Simulation summary

PBE0-D3(BJ)//ωB97X-D3(BJ) gives the gas-phase dissociative ionization e⁻ + Rh(hfac)(C2H4)2 → Rh(hfac)(C2H4)⁺ + C2H4 + 2 e⁻ (hfac: hexafluoroacetylacetonato) (remark: not checked against measurements) a thermochemical reaction threshold ΔE(0 K) of 9.65 eV.

r²SCAN+rVV10 gives the etch step *Zn + *OH + HBr(g) → *Zn-Br + H2O(g) (HBr turning OH into H2O) on hydroxylated wurtzite ZnO(0001), with 5.6 bridging OH per nm² (lateral cell size: 1.08 nm²) (remark: not checked against measurements; a better way to the gas may need less; the polar slab has an unscreened field) a desorption energy E$_{des}$ of the volatile product of 1.18 eV.

LDA predicts that a parallel bilayer of CdI2-type PbCl2 on InSe in AbbA AbC stacking (bottom-up stacking notation, uppercase anions, strained into a commensurate 1×1 cell) (remark: not checked against measurements) has a stacking energy ΔE referenced to AbbA BcA of 61.84 meV per unit cell, a perpendicular distance between facing atomic planes of neighbouring layers of 3.597 Å and an electrostatic potential of the top vacuum region relative to the bottom one of 30.5 mV.

RPBE//rev-vdW-DF2 gives NH$_3$(a) → NH$_2$(a) + H(a) on the (110) face of CsCl-prototype RuSi terminated by both Ru and Si (remark: not checked against measurements) a reaction energy with each species adsorbed separately of 0.60 eV.

harmonic transition-state theory on r²SCAN+rVV10//rev-vdW-DF2 predicts that the reaction Ti(CH2)(CH3)* → Ti(CH3)* + CH2* on N/Ti-terminated TiN(100) (remark: the same calculation in rev-vdW-DF2 missed its lab check on barriers) has a log10 k$_{fwd}$ (s⁻¹) at 200 °C of -11.3, a log10 k$_{fwd}$ (s⁻¹) at 300 °C of -7.1, a log10 k$_{fwd}$ (s⁻¹) at 400 °C of -4.1 and a log10 of the reverse rate coefficient in s⁻¹ per surface site at 300 °C, for unit coverages of the reacting species of 11.0.

r²SCAN+rVV10//rev-vdW-DF2 gives the reaction RhF6* + AlCl3* → RhF5* + AlCl3F* on Al/Rh-terminated RhAl(110) (remark: this method puts whole depositions too far uphill) a reaction energy with each species adsorbed separately of -4.11 eV.

ωB97X-D3(BJ) gives the Ta(CH$_3$)$_3$Cl$_2$ + SiH$_4$ → Ta(SiH$_3$)(CH$_3$)$_3$Cl + HCl silylation transition state in the gas phase (singlet PES) a breaking Ta–Cl bond length of 3.23 Å, a bond order (Mayer) of the Ta–Cl bond undergoing cleavage of 0.22, a breaking H–Si bond length of 2.17 Å, a bond order (Mayer) of the H–Si bond undergoing cleavage of 0.07, a length of the developing tantalum–silicon bond of 2.61 Å and a MBO(Ta···Si) for the bond being formed of 0.97.

r²SCAN-D4//ωB97X-D3(BJ) gives the gas-phase dissociation 4-FC6H4NH2 → C6H6N (SMILES Nc1cc[c]cc1) + F (parent molecule: 4-fluoroaniline) (remark: not checked against measurements) a dissociation energy at 0 K of 5.30 eV.

rev-vdW-DF2 gives Au on Rh(110) in pseudomorphic registry (remark: the same calculation in r2SCAN+rVV10 missed its lab check on wetting) a differential formation energy per atom of monolayer 1, unstrained bulk metal reference (wetting if negative) of -0.58 eV, an energy cost per atom of growing monolayer 2 from strain-free bulk metal of -0.01 eV, an energy cost per atom of growing monolayer 3 from strain-free bulk metal of 0.03 eV, a change in surface free energy from the first ML at 0 K, with the metal chemical potential set to the bulk metal of -0.90 J m-2, an E$_b$ per atom at 1 ML vs. free atoms (positive = bound) of 3.95 eV and a burial energy per atom of the first monolayer, below the substrate's top layer of 1.11 eV.

r²SCAN+SOC predicts that Y$_2$Rh$_3$Sn$_5$ (Cmc2$_1$) (structure optimized with r2SCAN, axes chosen so that b > c > a) has a ⟨v$_F$⟩ of 4.70 ×10⁵ m/s.

ωB97M-V//ωB97X-D3(BJ) gives dissociative ionization of gaseous IrF$_2$Cl$_2$ into IrFCl$_2$ + F⁺ + 2 e⁻ by electron impact (remark: not checked against measurements) a thermochemical reaction threshold ΔE(0 K) of 20.68 eV.

r²SCAN + T-matrix and Boltzmann transport predicts that gold at the aluminum position in wurtzite aluminium nitride (defect charge -2, conc. 1E20 cm-3, w/o free-carrier scattering, directional avg.) (remark: this method missed its lab check on dopants that give free carriers; the defect's scattering is probably a little low; may not be converged in the phonon mesh; rough, as an atom is too loosely held to be harmonic) has a decrease in the lattice contribution to the thermal conductivity at room temperature of 64 % and a 1/κ$_{defective}$ − 1/κ$_{pristine}$ at room temperature of 5.2 m K/kW.

transition-state theory on ωB97M-V//r²SCAN+rVV10 predicts that the reaction Ru(tmm)(CO)3 → Ru(tmm)(CO)2* + CO (Ru(tmm)(CO)3 = tricarbonyl(trimethylenemethane)ruthenium) at a full inhibitor layer of 2,2,6,6-tetramethyl-3,5-heptanedione (enol) (bound by Hthd + OH* → C11H19O2* + H2O; 1.4 per nm²), less one molecule per cell, on amorphous SiO$_2$ with 4.1 OH/nm² (1.45 nm² periodic slab, gas held at 10 Pa) (remark: not checked against measurements; from a constrained structure, not a true saddle; one patch of a glass that a learned potential made; the constraint may raise the top; the slab has a lower form; with estimated vibrations) has a log k (base 10, k in s⁻¹) for the surface reaction from the adsorbed state at 250 °C of -9.2.

RPBE on rescaled rev-vdW-DF2 geometries gives substitutional In on one Si site 4.6 Å below the Si-terminated NiSi$_2$(111) surface (remark: the same calculation in rev-vdW-DF2 missed its lab check on pure metals) a reaction energy of In-for-Si substitution by InH$_3$ gas, with 3/2 H$_2$(g) and solid Si as by-products of -0.74 eV.

r2SCAN predicts that an O atom (bonded to 2 In, 1 Ga and 1 Zn; 3.97 Å from the defect) at interstitial H (charge -1; as a hydroxyl; nearest metals Ga at 2.5 Å, Ga at 2.6 Å, Ga at 2.6 Å, In at 2.7 Å and Ga at 3.4 Å) in amorphous multicomponent oxide with In, Ga and Zn cations in a mole ratio of 1:2:1 (remark: not checked against measurements; a learned potential made the glass; metals trap two of the electrons, and in HSE06 such forms are almost never as stable as charge +1; includes a lasting rearrangement of the glass; without the cell's charged background, about 0.2 eV higher per unit of positive charge; with the core hole its sign may differ) has an initial-state O 1s core-level shift (CLS) from the mean O binding energy in the defect-free film of 0.13 eV and an O 1s binding energy shift in the initial-state approximation, relative to the same atom without the defect of 0.18 eV.

r²SCAN+rVV10 + harmonic transition-state theory on rescaled rev-vdW-DF2 geometries and vibrations predicts that subsurface O migration toward the (0001) surface of Ru (O_sub → O_ads at 1.7 atoms nm⁻², minimum-energy sites, subsurface site taken within the first 2.15 Å) has a log10 of the rate coefficient in 1/s at 200 °C of 7.9, a log10 of the rate coefficient in 1/s at 300 °C of 8.8 and a log10 of the rate coefficient in 1/s at 400 °C of 9.5.